At the PBEsol level, a neutral Sb vacancy (site 1 of 8) in In3GaAl4Sb8 (Pm) (32-atom cell, from the pure elements) shows an E_f of 2.0 eV.
At the PBEsol level, neutral V(Ge) in Fe6GeSi (P4/mmm) (32-atom cell) shows a mean outward NN displacement Δr around the defect of -0.050 Å and a largest displacement of a host atom of 0.059 Å.
At the r2SCAN level, Hg substituting for Al (site 1 of 3) in WAl5 (P6322) (1 in 30) shows an average DOS within approximately ±0.4 eV of the Fermi level of 0.198 states/eV per atom.
At the r2SCAN level, S substituting for Te (site 2 of 3) in Zn2SeTe (Cm) (1 in 9) shows a lattice parameter a of 15.35 Å, a b-axis lattice constant of 4.134 Å, a unit-cell parameter c of 9.856 Å, a doped-site bond distance d_avg, averaged over the 4 nearest neighbours of 2.393 Å and a ΔV/V (per-atom volumes) of -1.996 %.
According to r2SCAN, Ba2AuTe2F2 (P-4m2) has an average DOS within approximately ±0.4 eV of the Fermi level of 0.420 states/eV per atom.
According to LDA, CoNiCu2(11-20) (R3m) (6.2 Å film) (remark: doubtful: it includes the strain energy of another functional's geometry) has a surface energy of 3.0 J/m^2.
According to r2SCAN, a neutral Nb-on-Mo antisite in NbW5Mo2 (I4/mmm) (32-atom cell, from the pure elements) has an E_f of -0.2 eV.
According to r2SCAN+D3(BJ), the (100) surface of MgCu2GeSe4 (I-42m) (14.3 Å film) has a surface energy of 1.0 J/m^2.
According to OFR2, Na3LiPtO4 (Cm) (remark: doubtful: a missing or small moment may come from starting with too little spin, or none) has an average DOS within approximately ±0.4 eV of the Fermi level of 0.747 states/eV per atom.
According to LDA, YAgCuIn(110) (F-43m) (4.8 Å film) has an E_vac − EF of 3.9 eV.
At the r2SCAN+SOC level, HgZnSeTe (Pmn21) shows a formation energy from the elements of -0.5 eV atom⁻¹.
According to MS-PBEl, BaLaAl2Ge2(11-20) (P-3m1) (8.6 Å film) (remark: doubtful: it includes the strain energy of another functional's geometry) has a surface energy of 0.8 J/m^2.
According to HSE06, ScCoC2(100) (P4/nmm) (11.6 Å film) has a calculated E_gap of 0.0 eV.
At the PET-MAD-S 1.6 (machine-learned potential) level, Pd2In3(100) (P4/mbm) (3.6 Å film) shows a surface energy of 1.1 J/m^2.
At the HSE06 level, LaY2Ni4Zn2 (C2/m) shows an average DOS within approximately ±0.2 eV of the Fermi level of 0.520 states/eV per atom.
At the EV93 level, Ag3Te(100) (I4/mmm) (8.5 Å film) shows an E_vac − EF of 3.9 eV.
At the TASK level, a (10-10) slab of MgZrAl (about 14 Å thick (on the ordered crystal's own axes), with In for the outermost Al) shows an E_vac − EF of 3.7 eV.
According to HSE06, Y3Mn2Ge7 (P2/m) has an average DOS within approximately ±0.4 eV of the Fermi level of 0.434 states/eV per atom.
According to HSE06, Cl substituting for Te (4-fold site) in InGaSTe (Pm) (1 in 8) (remark: doubtful: it includes the strain energy of another functional's geometry) has a substitutional energy of 0.4 eV.
At the HISS level, Hg2Zn2S3Te(11-20) (P3m1) (4.0 Å film) shows a calculated E_gap of 3.3 eV.
According to r2SCAN, CaMgPd (Pnma) has a calculated E_gap of 0.0 eV.
According to HSE06, BiSb3S6 (P2_1/m) has a lattice parameter a of 11.50 Å, a b-axis lattice constant of 3.866 Å and a β angle of the conventional unit cell of 101.8 °.
At the r2SCAN level, Li(Pd) in PdTl2 (I4/mcm) (1 in 8) shows an average DOS within approximately ±0.4 eV of the Fermi level of 0.397 states/eV per atom.
At the HSE06 level, neutral Co(i) in SrCoAsO6 (P312) (27-atom cell) shows a largest displacement of a host atom of 0.260 Å.
At the r2SCAN level, ScTiSnN (P6_3mc) shows a lattice parameter a of 3.203 Å and a unit-cell parameter c of 13.99 Å.
According to HSE06, MnPt7Ge2(100) (I4/mmm) (5.9 Å film) has an E_vac − EF of 5.1 eV.
At the LDA level, L12 ZrAl3(111) (Pm-3m) (7.1 Å film) shows a calculated E_gap of 0.0 eV. In the lab, bulk ZrAl3 (tetragonal, I4/mmm) shows a band gap of 0 eV (a metal, no gap).
At the r2SCAN level, neutral H(i) in MgFePO5 (P1) (32-atom cell, from the pure elements) shows an E_f of -0.2 eV.
At the PBEsol level, Ti8In2C3N3 (P-3m1) shows a bulk modulus B0 of 190 GPa.
According to TM, the (010) surface of LaTaN2O (Pbcm) (5.6 Å film) has a CBM depth below vacuum of 2.2 eV.
According to HSEsol+SOC, Ir2Pt(100) (I4/mmm) (6.8 Å film) has an average DOS within approximately ±0.2 eV of the Fermi level of 0.927 states/eV per atom.
According to LDA, AgCd2AlO4(100) (I-42m) (10.1 Å film) has a calculated lowest direct bandgap of 0.216 eV.